hybrid DFT (HSE06) run on wurtzite GaN in P63mc, Mn on Ga's site next to a vacancy of Ga, charge -3, spin 2, about Cs symmetry, nucleus: Ga with 4 N at 1.90 to 1.95 Å, 3.23 Å from the atom with the most spin (remark: may be spin-contaminated; the isotropic part lacks core polarization) finished: principal value of A(⁶⁹Ga) closest to zero = 15.7 MHz, intermediate-magnitude principal value of the ⁶⁹Ga hyperfine tensor = 16.4 MHz, gallium-69 hyperfine parameter along the principal axis of strongest coupling = 19.0 MHz